We ran PW6B95-D3(BJ)//ωB97X-D3(BJ) on the prereaction complex for the ligand exchange MoBr4(g) + SiH2Cl2(g) → MoHBr3(g) + SiHBrCl2(g) (spin multiplicity 3) (remark: not checked against measurements) and found that its H_rel (298 K, separated reactants as zero) is -12.7 kJ mol⁻¹. When the reactant complex of the gas-phase protolysis Hf(N(CH3)2)3Cp + N2H4 → Hf(N(CH3)2)3(NH2NH) + CpH (singlet) is calculated with r2SCAN-D4//ωB97X-D3(BJ) (remark: not checked against measurements), the H_rel (298 K, separated reactants as zero) is -39.6 kJ mol⁻¹. When an intermediate of the gas-phase ligand exchange Ru(acac)2(CO)2 + Al(CH3)2Cl → Ru(acac)Cl(CO)2 + Al(acac)(CH3)2 (singlet, with both the old and the new bonds; acac: acetylacetonate) is calculated with ωB97M-V//ωB97X-D3(BJ) (remark: not checked against measurements), the H_rel (298 K, separated reactants as zero) is -94.8 kJ mol⁻¹. We ran PBE0-D3(BJ)//ωB97X-D3(BJ) on the product complex of the gas-phase protolysis ScCp2Cl + HBr → ScCp2Br + HCl (singlet state) (remark: not checked against measurements) and found that its H_rel (298 K, separated reactants as zero) is -51.5 kJ mol⁻¹. When an intermediate formed when Co(CH2CHCH2)(CO)3 undergoes gas-phase ligand exchange with BCl3 to yield CoCl(CO)3 and BCl2CH2CHCH2 (S = 0, new bonds formed and old bonds not yet broken) is calculated with r2SCAN-D4//ωB97X-D3(BJ) (remark: not checked against measurements), the H_rel (298 K, separated reactants as zero) is 8.5 kJ mol⁻¹. When the prereaction complex for the ligand exchange RuHCl(CO)3(g) + SiH4(g) → RuH2(CO)3(g) + SiH3Cl(g) (singlet state) is calculated with PBE0-D3(BJ)//ωB97X-D3(BJ) (remark: not checked against measurements), the H_rel (298 K, separated reactants as zero) is -46.9 kJ mol⁻¹. When an intermediate formed when IrHF5 undergoes gas-phase ligand exchange with BH3 to yield IrH2F4 and BH2F (quartet, whose only reacting bonds are the old B-H and the new B-F) is calculated with ωB97M-V//ωB97X-D3(BJ) (remark: not checked against measurements; strong spin-orbit coupling is left out), the H_rel (298 K, separated reactants as zero) is -196.5 kJ mol⁻¹. When a silylation intermediate (RhCl(PF3)2 + SiHCl3 → Rh(SiCl3)(PF3)2 + HCl, gas phase) (spin singlet, Rh-Cl retained and Rh-Si formed, other reacting bonds absent) is calculated with r2SCAN-D4//ωB97X-D3(BJ) (remark: not checked against measurements), the H_rel (298 K, separated reactants as zero) is -102.1 kJ mol⁻¹. We ran ωB97M-V//ωB97X-D3(BJ) on the product complex of the gas-phase abstraction CrO2Cl2 + SiCl3 → CrO2Cl + SiCl4 (doublet) (remark: not checked against measurements) and found that its H_rel (298 K, separated reactants as zero) is -254.0 kJ mol⁻¹. We ran r2SCAN-D4//ωB97X-D3(BJ) on a silylation intermediate (IrCl(CO)3 + SiHCl3 → Ir(SiCl3)(CO)3 + HCl, gas phase) (spin singlet, Ir-Cl retained and Ir-Si formed, other reacting bonds absent) (remark: not checked against measurements) and found that its H_rel (298 K, separated reactants as zero) is -67.1 kJ mol⁻¹.